Calculated properties

We ran r²SCAN+rVV10 on an As interstitial (As_i) in hexagonal boron nitride and found that its nearest-neighbour As–B distance, charge state -3 is 2.07 Å.
When the gas-phase ligand exchange Sc(MeCp)3 + AlCl3 → Sc(MeCp)2Cl + Al(MeCp)Cl2 is calculated with ωB97M-V//ωB97X-D3(BJ), the ratio of the Eckart tunneling-corrected to the uncorrected rate constant for the highest TS at 100 °C is 1, the ratio of the Eckart tunneling-corrected to the uncorrected rate constant for the highest TS at 200 °C is 1, the ratio of the Eckart tunneling-corrected to the uncorrected rate constant for the highest TS at 300 °C is 1 and the ratio of the Eckart tunneling-corrected to the uncorrected rate constant for the highest TS at 400 °C is 1.
We ran r²SCAN on the O PKA in IGZO (layered, Ga/Zn-ordered, axes b < a < c, PKA bonded to 1 Ga and 3 In, 182-atom supercell, 0 K, recoil ~3° off [001], 56° from the closest bond direction, impact parameter 1.7 Å to the O atom 4.5 Å ahead, single trajectory, recoil energy 15.7 eV) (remark: not checked against measurements; may be off, as a trajectory didn't conserve energy well) and found that its trajectory maximum of E_pot − E_pot(perfect crystal) is 11.78 eV.
We ran r²SCAN on rhodium aluminide (space group Pm-3m) (under uniaxial tension along [110], all other stress components relaxed) and found that its transverse strain ε_[001] under an applied tensile strain of 1% is -0.3 %, its transverse strain ε_[001] under an applied tensile strain of 2.5% is -0.6 %, its transverse strain ε_[001] under an applied tensile strain of 5% is -1.1 % and its transverse strain ε_[001] under an applied tensile strain of 7.5% is -1.5 %.
When a freestanding anatase-phase (I41/amd) TiO2 nanosheet with (101) faces and 6 cation layers (unterminated 2×1 slab cell, 39 Å², 1 Ge replacing Ti, dopants in the middle of the slab) is calculated with r²SCAN+rVV10 (remark: not checked against measurements), the mean CN_eff(Ge) is 6.0, the average bond length d_avg at the Ge site is 1.891 Å, the average Bader charge of Ge is 2.57 e and the mean change of the bond vectors well away from the dopants is 0.01 Å.
When scandium trialuminide (space group Pm-3m) (L1₂, equal biaxial tensile strain within (111), zero stress normal to the plane) is calculated with r²SCAN (remark: past the first instability in r2SCAN), the Al–Al distance for the most elongated neighbor pair under 12% biaxial strain is 3.233 Å, the Al–Al distance for the most elongated neighbor pair under 14% biaxial strain is 3.291 Å, the Al–Al distance for the most elongated neighbor pair under 16% biaxial strain is 3.349 Å, the Al–Al distance for the most elongated neighbor pair under 18% biaxial strain is 3.407 Å, the Al–Al distance for the most elongated neighbor pair under 20% biaxial strain is 3.464 Å and the Al–Al distance for the most elongated neighbor pair under 22% biaxial strain is 3.522 Å.
We ran DD-PBE0 on HSE06 geometries on the Hf–Sc complex (Hf_Al–Sc_Al) in aluminum nitride (charge 0, spin 1/2, about C1 symmetry, nucleus: N with 3 Al at 1.87 to 1.90 Å and 1 Hf at 2.09 Å, 4.88 Å from the atom with the most spin) and found that its ¹⁴N Fermi contact hyperfine constant is 9.29 MHz, its axial part b of the ¹⁴N hyperfine interaction (A∥ = a_iso + 2b) is 1.39 MHz, its e²Qq/h (¹⁴N) is -0.92 MHz and its Voronoi spin population of the atom is 0.030 electrons.
When an In atom (bonded to 5 O; 3.19 Å from the defect) at an O vacancy holding one H (charge -1; as H on metal; the missing O was bonded to 1 In, 1 Ga and 2 Zn; nearest metals Ga at 1.7 Å, Zn at 1.9 Å, Zn at 1.9 Å, In at 2.6 Å and Ga at 3.2 Å) in amorphous InGaZnO_x (In/Ga/Zn molar ratio 4/2/3) is calculated with r²SCAN (remark: not checked against measurements; a learned potential made the glass; metals trap two of the electrons, and in HSE06 such forms are almost never as stable as charge +1; without the cell's charged background, about 0.2 eV higher per unit of positive charge; with the core hole its sign may differ), the In 1s binding energy shift in the initial-state approximation, relative to the In mean in the pristine film is -0.10 eV and the In 1s binding energy shift in the initial-state approximation, relative to the same atom without the defect is 0.00 eV.
We ran r²SCAN on an I interstitial (I_i) in tantalum carbide (space group Fm-3m) (host C forced off its site and replaced there by I, exposed to 1 bar I2 gas, compound formation suppressed) (remark: not checked against measurements; the small cell strains the interstitial, raising its energy) and found that its log10 of the iodine solubility (atoms per host atom) at 100 °C is -197.1, its log10 of the iodine solubility (atoms per host atom) at 400 °C is -111.3 and its log10 of the iodine solubility (atoms per host atom) at 800 °C is -71.5.
We ran rev-vdW-DF2 on SiCl4 adsorbed on the Mo-precovered (19.4 nm⁻²), Si-terminated (112) surface of tetragonal MoSi2 (1.24 nm² of surface per periodic cell) (remark: this method missed its lab check on clean surfaces; an adsorbed state may be short-lived; it may split as it lands) and found that its adsorption energy, with more negative values meaning stronger binding is -1.03 eV.
We ran detailed balance with unit sticking on rev-vdW-DF2 on Al(EtCp)Cl2 adsorbed on Al/Ru-terminated RuAl(110) (remark: this method missed its lab check on binding energies; an adsorbate's ring lies on the surface, and has nearly left its metal) and found that its log10 of the rate constant for desorption in s⁻¹ at 200 °C is -17.5, its log10 of the rate constant for desorption in s⁻¹ at 300 °C is -11.0 and its log10 of the rate constant for desorption in s⁻¹ at 400 °C is -6.6.
When RuCl2(CO)3 on O-precovered Ru(0001) (7.9 O/nm²) (1.02 nm² of surface per periodic cell) is calculated with RPBE//rev-vdW-DF2 (remark: the same calculation in rev-vdW-DF2 missed its lab check on clean surfaces), the adsorption energy, with more negative values meaning stronger binding is -0.34 eV.
When a surface Al atom (bonded to 3 O, and to Cl of the adsorbate; 0.2 Å below the adsorbate-free surface's top heavy atom) beside intact adsorbed BCl3 on bare amorphous Al2O3 (coverage 0.90 per nm²) is calculated with PBEsol ΔSCF on r²SCAN+rVV10 geometries (remark: its lab check passed, but had no case like this; one small patch, and a learned potential made the glass; its calibration, in a metal, may not carry over; at best metastable, as a reacted form is lower; a bond of the surface opens), the Al 2p3/2 core ionization energy (relative to the vacuum level of the surface with no adsorbate, calibrated using one experimental peak) is 79.30 eV.
We ran r²SCAN on the Si–O complex (Si_Ge–O_i) in germanium (at the measured lattice, charge 0, Cs symmetry, local vibrational mode: the 3rd highest of 4, mainly a stretch of Ge-Si) and found that its ν_harm is 415 1/cm, its ω_harm (64-site cell, 1 k-point) is 416 1/cm and its wavenumber ν̃ in the harmonic approximation (Si-30 replacing Si-28 on the defect's Si site) is 404 1/cm.
When interstitial H near the interface of amorphous ZrO2 on amorphous Al2O3 (4.2 Å into the amorphous ZrO2 from interface 2, bonded to 1 O at charge +1, bonded to 2 Zr at charge -2) is calculated with HSE06 (remark: one site in one model), the total spin moment in charge state -2 is 1 μ_B, the shortest bond distance from the H atom, to a neighbouring Zr, charge state -2 is 1.978 Å, the q_IAO(H), charge state -2 is -0.28 e and the max. Hirshfeld spin per atom (Zr, q = -2) is 0.42 μ_B.
We ran PBEsol on Hf0.5Zr0.5O2 (polar orthorhombic, No. 29) doped with Y on 12.5% of cation sites and F on 6.25% of anion sites (zero pressure, single Hf14Zr14Y4O60F4 SQS realization, uniform (no nucleation or domain walls) switching through the tetragonal phase) (remark: not checked against measurements; the tetragonal structure is distorted) and found that its polarisation switching barrier is 41.3 meV per formula unit, its energy of the switched state relative to the initial state, with the dopant sites unchanged is 2.2 meV per formula unit and its spontaneous polarization P_s (half the switched charge along c) is 47.4 μC cm⁻².
We ran PBE0-D3(BJ) on r²SCAN+rVV10 geometries on the reaction Si-O + HBr → Si-Br + H-O of one molecule with one Si-O bond in HfSiO4 glass (3 typical bonds, averaged) (remark: the same calculation in r2SCAN+rVV10 missed its lab check on reaction energies; a learned potential made the glass; the search is unsure in glasses with a metal; many such bonds gave no path; at some sites the attacked bond doesn't fully break) and found that its reaction energy relative to the gas-phase molecule and the pristine glass (negative = exothermic) is 1.01 eV.
When an ordered monolayer of the phosphonic acid C12H27O3P (R-PO(OH)2 → RPO3H* + ½ H2, R = dodecyl) on bare WC(0001), ending in W (4.55 molecules/nm², 1 per cell) is calculated with optB88-vdW on rev-vdW-DF2 geometries (remark: not checked against measurements; noisy by about 0.05 eV), the φ (uncoated substrate) is 5.07 eV.
When one impact of a neutral 25 eV He atom on pristine W(100) (normal impact, in-plane distance from the aim point 1.63 Å for outermost-layer W and 1.06 Å for W at depth 1.5 Å, sample at 0 K, depths referenced to the topmost host atom, negative outward) is calculated with r²SCAN molecular dynamics (remark: one trajectory, not a mean), the projectile kinetic energy E_k at time 379.9 fs is 0.98 eV.
We ran DD-PBE0 on HSE06 geometries on the Mg–Mg complex (Mg_Si–Mg_Si) in 4H-silicon carbide (4H polytype, charge +1, spin 5/2, on the hexagonal site of Si and the quasi-cubic site of Si, about Cs symmetry, nucleus: C with 3 Si at 1.84 to 1.85 Å and 1 Mg at 2.11 Å, 3.26 Å from the atom with the most spin) and found that its ¹³C Fermi contact term a is 6.33 MHz, its dipolar part of the ¹³C hyperfine interaction, (A∥ − A_iso)/2 is 5.40 MHz and its Voronoi spin population of the atom is 0.303 electrons.
We ran HSE06 ΔSCF on r²SCAN+rVV10 geometries on a surface Ga atom (bonded to 3 O, and to Br of the adsorbate; 0.1 Å below the adsorbate-free surface's top heavy atom; Ga-O 1.76 to 1.87 Å, Ga-adsorbate Br 2.57 Å) beside reacted HBr (split into Br (on Ga) and H (on O)) on bare (010) face of beta-Ga2O3 (adsorbate coverage of 0.73 per nm²) (remark: its lab check passed, but had no case like this; the surface is metastable, as it has a lower form; other products may be lower) and found that its Ga 2p3/2 CLS relative to the substrate component is 0.14 eV.
When dissolved Sb in Ti5Si3 (space group P63/mcm) (rich limits set by the pure elements or spontaneous vacancies, ignoring other compounds) is calculated with PBEsol on r²SCAN geometries (remark: the same calculation in r2SCAN missed its lab check; this route is in doubt), the equilibrium activation energy Q for diffusion via Ti vacancies in the Ti-rich limit, measured from its lowest-energy site is 8.79 eV and the equilibrium E_a for Ti-vacancy-assisted diffusion from the ground-state site, Si-rich is 4.49 eV.
When the reactant complex of the gas-phase protolysis SnClF + HF → SnF2 + HCl (singlet) is calculated with ωB97X-D3(BJ), the Sn–Cl separation for the bond that undergoes scission in the reaction is 2.42 Å, the Mayer bond index of the Sn-Cl bond that the reaction cleaves is 0.83, the H–F separation for the bond that undergoes scission in the reaction is 0.95 Å, the Mayer bond index of the H-F bond that the reaction cleaves is 0.88, the r(Sn–F) for the bond made in the reaction is 2.58 Å and the Sn-F Mayer bond order (bond formed by the reaction) is 0.18.
When a freestanding 1.1-nm-thick (110)-oriented thin film of cobalt (space group Fm-3m) (conduction along [001] at 300 K, 9 atomic planes thick) is calculated with PBEsol (remark: not checked against measurements; a lower magnetic state may have been missed), the Sharvin conductance per width G_Sh/W at a Fermi-level offset of -0.2 eV is 18.2 G₀/nm, the Sharvin conductance per width G_Sh/W at a Fermi-level offset of -0.1 eV is 19.9 G₀/nm, the Sharvin conductance per width G_Sh/W at a Fermi-level offset of +0.1 eV is 19.5 G₀/nm and the Sharvin conductance per width G_Sh/W at a Fermi-level offset of +0.2 eV is 19.2 G₀/nm.